Simulation summary

Within GGA-PBEsol, K2TaBiO6 (space group Fm-3m) is found to have a volume of 13.5 Å³ per atom.